{"compound": "CuCo2InO4", "space_group": "C2/m", "method": "PBEsol", "density of states N(E) averaged over approximately EF ± 0.2 eV [states/eV per atom]": 0.425}
{"compound": "TiSnS2Se2", "system": "sheet", "method": "PBE", "density of states N(E) averaged over approximately EF ± 0.2 eV [states/eV per atom]": 0.232}
{"compound": "CoNi2Cu", "space_group": "P2/m", "system": "-2.4% uniaxial strain along [010], other dimensions held", "method": "PBE", "density of states N(E) averaged over approximately EF ± 0.2 eV [states/eV per atom]": 1.245, "⟨vF⟩ [10⁵ m/s]": 2.491, "spin polarization near the Fermi level [%]": -70.51, "maximum local spin moment [Bohr magnetons]": 1.646}
{"compound": "GeAs2S2Te2", "space_group": "#119", "method": "PBEsol", "density of states N(E) averaged over approximately EF ± 0.2 eV [states/eV per atom]": 0.351}
{"compound": "Ir5Ni2Pt", "space_group": "Pm", "system": "at 6 GPa", "method": "PBEsol", "density of states N(E) averaged over approximately EF ± 0.2 eV [states/eV per atom]": 1.354}
{"compound": "MoSi2-type Au2Al", "method": "LDA", "density of states N(E) averaged over approximately EF ± 0.2 eV [states/eV per atom]": 0.234, "⟨vF⟩ [10⁵ m/s]": 11.63}
{"compound": "Zn2SSe", "space_group": "R-3m", "method": "vdW-DF", "density of states N(E) averaged over approximately EF ± 0.2 eV [states/eV per atom]": 0.160, "⟨vF⟩ [10⁵ m/s]": 3.392}
{"compound": "PtNiCu6", "space_group": "P4/mmm", "system": "+4.5% biaxial strain in the (001) plane", "method": "rSCAN", "density of states N(E) averaged over approximately EF ± 0.2 eV [states/eV per atom]": 0.435}
{"compound": "Ni2AuSn", "space_group": "#63", "system": "+2.4% [100] uniaxial strain", "method": "PBE", "density of states N(E) averaged over approximately EF ± 0.2 eV [states/eV per atom]": 0.548}
{"compound": "ScTe", "space_group": "Fm-3m", "method": "PBEsol", "density of states N(E) averaged over approximately EF ± 0.2 eV [states/eV per atom]": 0.725, "⟨vF⟩ [10⁵ m/s]": 5.757}
{"compound": "C54 TiSi2", "space_group": "Fddd", "system": "+3% biaxial strain in the (010) plane, other dimensions held", "method": "PBE", "density of states N(E) averaged over approximately EF ± 0.2 eV [states/eV per atom]": 0.399, "strain energy [meV per atom]": 31.89, "half-trace of the in-plane stress tensor (compression negative) [GPa]": 11.07}
{"compound": "RuNi2AgAl4", "space_group": "#166", "system": "biaxially strained by +1.2% in the (0001) plane", "method": "PBE", "density of states N(E) averaged over approximately EF ± 0.2 eV [states/eV per atom]": 0.316, "strain energy [meV per atom]": 3.390, "half-trace of the in-plane stress tensor (compression negative) [GPa]": 3.368}
{"compound": "TaTiRe2", "space_group": "#10", "system": "biaxially strained by -1.5% in the (001) plane", "method": "LDA", "density of states N(E) averaged over approximately EF ± 0.2 eV [states/eV per atom]": 0.504}
{"compound": "Re3B", "space_group": "#63", "method": "LDA", "density of states N(E) averaged over approximately EF ± 0.2 eV [states/eV per atom]": 0.557}
{"compound": "VNF", "space_group": "#65", "system": "fixed NbNF cell", "method": "PBE", "density of states N(E) averaged over approximately EF ± 0.2 eV [states/eV per atom]": 0.455, "spin polarization near the Fermi level [%]": 100, "maximum local spin moment [Bohr magnetons]": 1.631}
{"compound": "Ga4Sb3As", "space_group": "#215", "system": "-1% [001] uniaxial strain", "method": "PBEsol", "density of states N(E) averaged over approximately EF ± 0.2 eV [states/eV per atom]": 0.020, "strain energy [meV per atom]": 0.541, "σ (uniaxial, tension positive) [GPa]": -0.588}
{"compound": "La2RuVO6", "space_group": "#123", "method": "WC", "remark": "doubtful", "density of states N(E) averaged over approximately EF ± 0.2 eV [states/eV per atom]": 0.489, "maximum local spin moment [Bohr magnetons]": 1.253}
{"compound": "CoAg", "space_group": "#221", "method": "PBE", "density of states N(E) averaged over approximately EF ± 0.2 eV [states/eV per atom]": 1.087, "⟨vF⟩ [10⁵ m/s]": 3.048, "spin polarization near the Fermi level [%]": -73.52, "maximum local spin moment [Bohr magnetons]": 1.690}
{"compound": "Nb", "space_group": "#229", "method": "PBE", "density of states N(E) averaged over approximately EF ± 0.2 eV [states/eV per atom]": 1.548, "⟨vF⟩ [10⁵ m/s]": 5.507}
{"compound": "TiAlAs", "space_group": "#43", "system": "biaxially strained by +2.4% in the (001) plane", "method": "r2SCAN", "density of states N(E) averaged over approximately EF ± 0.2 eV [states/eV per atom]": 0.339, "strain energy [meV per atom]": 17.43, "half-trace of the in-plane stress tensor (compression negative) [GPa]": 7.238}
{"compound": "WRuN2", "space_group": "P63/mmc", "method": "PBEsol", "density of states N(E) averaged over approximately EF ± 0.2 eV [states/eV per atom]": 0.711}
{"compound": "ZrN", "space_group": "#194", "method": "revPBE", "density of states N(E) averaged over approximately EF ± 0.2 eV [states/eV per atom]": 0.275}
{"compound": "CaTl2Si2", "space_group": "P4mm", "system": "-0.5% biaxial strain in the (110) plane", "method": "PBEsol", "remark": "doubtful", "density of states N(E) averaged over approximately EF ± 0.2 eV [states/eV per atom]": 0.240}
{"compound": "Ni3Ag3Sn2", "space_group": "#6", "method": "WC", "density of states N(E) averaged over approximately EF ± 0.2 eV [states/eV per atom]": 0.525}
{"compound": "Rh5Ni", "space_group": "#187", "method": "PBE", "density of states N(E) averaged over approximately EF ± 0.2 eV [states/eV per atom]": 1.900}
{"compound": "η2-AlCu", "space_group": "C2/m", "system": "-1.2% biaxial strain in the (001) plane", "method": "PW91", "density of states N(E) averaged over approximately EF ± 0.2 eV [states/eV per atom]": 0.196}
{"compound": "WMo2", "space_group": "#164", "system": "biaxially strained by +1% in the (0001) plane", "method": "LDA", "density of states N(E) averaged over approximately EF ± 0.2 eV [states/eV per atom]": 0.579, "⟨vF⟩ [10⁵ m/s]": 7.461, "strain energy [meV per atom]": 4.087, "half-trace of the in-plane stress tensor (compression negative) [GPa]": 4.452}
{"compound": "Ta2SiS2", "system": "sheet", "method": "PBEsol", "density of states N(E) averaged over approximately EF ± 0.2 eV [states/eV per atom]": 0.351, "average in-plane Young's modulus of the sheet [N/m]": 103.0}
{"compound": "HfSnSe2Te2", "system": "sheet, in-plane εxx = εyy = +1.5%", "method": "RPBE", "density of states N(E) averaged over approximately EF ± 0.2 eV [states/eV per atom]": 0.277}
{"compound": "Eu2GaAl3", "space_group": "#166", "system": "biaxially strained by -0.75% in the (0001) plane", "method": "PBE", "remark": "doubtful", "density of states N(E) averaged over approximately EF ± 0.2 eV [states/eV per atom]": 1.109, "spin polarization near the Fermi level [%]": 62.28}
{"compound": "ScB3N4", "space_group": "#25", "method": "PBE+D3(BJ)", "density of states N(E) averaged over approximately EF ± 0.2 eV [states/eV per atom]": 0.120}
{"compound": "hcp Cu", "system": "biaxially strained by +0.8% in the (0001) plane", "method": "PBEsol", "density of states N(E) averaged over approximately EF ± 0.2 eV [states/eV per atom]": 0.320, "⟨vF⟩ [10⁵ m/s]": 10.00, "strain energy [meV per atom]": 1.164, "half-trace of the in-plane stress tensor (compression negative) [GPa]": 2.483}